Compound  Symmetry  Case  Functional  Shortest Mn–N bond length, q = +4 [angstrom]  Shortest Mn–N bond length, q = +3 [angstrom]  Shortest Mn–N bond length, q = +2 [angstrom]  Shortest Mn–N bond length, q = +1 [angstrom]  Shortest Mn–B bond length, q = -1 [angstrom]
Al7BN8  Cm  interstitial Mn, an ordered alloy  r2SCAN  1.86  1.94  1.90  1.91  1.70